DFT results

1T-stannic selenide in P-3m1, no. 164, isolated sheet, 2 layers thick; PBEsol+D3(BJ); hole mass (harmonic mean over directions) 0.323 m_e
monoclinic indium orthotantalate; r²SCAN; mean electronic relative permittivity 4.495; long-wavelength refractive index (mean over directions) 2.120
AlB3P4 in P-43m; PBEsol; bulk modulus 136 GPa
InGa3Al4 in Pm; PBEsol (remark: doubtful: the cell and its end members may not have kept one structure); energy of mixing from GaAl and InAl in the Pm structure 23.32 meV/atom
Ga2SbP in P-4m2; PBEsol; elastic Debye temperature 316.7 K
MgCdSSe in P3m1, no. 156, (11-20) facet, slab thickness = 8.3 Å; PBE (remark: doubtful: it includes the strain energy of another functional's geometry); surface energy 0.35 J/m²
LaAgSb2 in P4/nmm; r²SCAN (remark: doubtful); density of states within about 0.2 eV of the Fermi level 0.228 states/eV per atom
CoWP in Pnma, no. 62, (010) facet, slab thickness = 7.4 Å; rev-vdW-DF2 (remark: doubtful: it includes the strain energy of another functional's geometry); surface energy 2.88 J/m²
AuBr in P42/ncm, sheet, 4 layers; r2SCAN+D3(BJ); cleavage energy 0.28 J/m²
SnGe in F-43m, Ga substituting for Sn, 1 in 16; r²SCAN (remark: doubtful); density of states within about 0.4 eV of the Fermi level 0.117 states/eV per atom
Ga3P2Sb in P3m1, no. 156, (11-20) facet, slab thickness = 4.0 Å; PBEsol; electron affinity 3.76 eV
CaCN2 in R-3m, (11-20) surface, 7.4 Å film; r²SCAN; calculated smallest direct gap 3.674 eV
Th2CoN3 in Immm, (100) surface, 3.5 Å film; PET-OMat-S (machine-learned potential); surface energy 1.15 J/m²
Si2CGe in P3m1, no. 156, (11-20) facet, slab thickness = 6.9 Å; PBE (remark: doubtful: it includes the strain energy of another functional's geometry); surface energy 0.29 J/m²
ordered Mg0.5Zn0.5O in R3m, no. 160, (11-20) facet, slab thickness = 9.8 Å; PBE; surface energy 1.08 J/m²
Cd2HgS2Se in Cm, neutral Hg interstitial, 36-atom cell; LDA; calculated widest gap near the Fermi level 0.327 eV; calculated gap between filled and empty levels 0.327 eV
In2Ga3AlSb3As3 in Cm, no. 8; PBEsol; calculated band gap 0.00 eV
ordered Ge0.0625Si0.9375 in Amm2, no. 38, P-for-Si substitution (site 10 of 11), site fraction 1/30; PBEsol; substitution energy 0.12 eV
Sc2Au2SnGe in P-4m2, no. 115; r²SCAN; volume 21.4 Å³ per atom
ZrNbN2 in P-6m2, no. 187, neutral Zr antisite on the Nb site, 36-atom host supercell, chemical potentials taken from the elemental phases; PBE; defect formation energy -1.12 eV
δ′-niobium(III) nitride in P63/mmc, no. 194; LDA (remark: doubtful: it includes the strain energy of another functional's geometry); energy of formation -1.42 eV per atom [experiment: NbN (phase not stated): formation enthalpy -56.2 kcal/mol (298 K)]
Fe2CoNi in Pmmm, (110) surface, 4.0 Å film; MACE-MPA-0 (machine-learned potential); surface energy 1.97 J/m²
D022 zirconium trialuminide, (100) facet, slab thickness = 5.9 Å; PBEsol (remark: doubtful: it includes the strain energy of another functional's geometry); surface energy 1.92 J/m²
HfZr2Se6 in P-31m, sheet, 1 layer; PET-OMat-S+D3(BJ) (machine-learned potential); energy of formation -1.23 eV per atom
Cd3Mg2ZnTe6 in P31m, no. 157; PBEsol; volume 32.8 Å³ per atom
9R metallic lithium in R-3m, no. 166, substitutional Au (site 1 of 2), site fraction 1/48; PBE; density of states within about 0.4 eV of the Fermi level 0.461 states/eV per atom
SrInAl2Sb in P3m1, no. 156, (11-20) facet, slab thickness = 6.8 Å; PBEsol; work function 3.68 eV
FeAl2B6 in C2/m, no. 12, neutral B antisite on the Al site, 27-atom host supercell; PBE; density of states within about 0.4 eV of the Fermi level 0.252 states/eV per atom; spin polarisation near the Fermi level -22.42 %; net spin moment of the cell 6.26 μB; largest spin moment on one atom 1.979 μB
SnZnSe2 in R3m, no. 160; r2SCAN+D3(BJ) (remark: doubtful); mean electron mass 0.14 electron masses
Cu4Al3 in R-3m, no. 166; PBEsol; lattice constant a 2.676 Å; lattice constant c 44.81 Å
LiSi2N3, (110) film, about 9 Å thick (on the ordered crystal's own axes); PBE0@PBE; electron affinity 1.14 eV
SiS2-type beryllium diiodide, B-for-Be substitution, 10% B doping; PBEsol+D3(BJ); calculated widest gap near the Fermi level 2.509 eV; calculated gap between filled and empty levels 0.287 eV